DFT results

With SevenNet-l3i5 (machine-learned potential), we obtain for a monoclinic TaMoGe₂Si₂(100) slab [C2/m] (thickness t = 16.3 Å) a surface energy of 0.9 J m⁻². With PET-OMat-S (machine-learned potential), we obtain for a chalcopyrite copper indium telluride(110) slab (thickness t = 4.5 Å) a surface energy of 0.3 J m⁻². With WC, we obtain for the (001) surface of TiAu2 [I4/mmm] (16.9 Å film) (remark: doubtful: it includes the strain energy of another functional's geometry) a surface energy of 1.9 J m⁻². Calculations on a monoclinic Si₂GeN₄(010) slab [P2₁/m] (thickness t = 4.4 Å) with PET-OMAD-S (machine-learned potential) yield a surface energy of 2.7 J m⁻². With DFT (PBE), we obtain for a trigonal GaAlPSb(112̄0) slab [P3m1] (thickness t = 4.1 Å) a surface energy of 0.4 J m⁻². With DFT (PBEsol), we obtain for a CuPt-ordered GaAlAs₂(112̄0) slab (thickness t = 16.0 Å) a surface energy of 0.8 J m⁻². With DFT (PBE), we obtain for a (110) slab of tiemannite (mercuric selenide) (thickness t = 15.5 Å) a surface energy of 0.1 J m⁻². With DFT (PBE), we obtain for an orthorhombic Co₄Pd(010) slab [Immm] (thickness t = 3.5 Å) a surface energy of 2.1 J m⁻².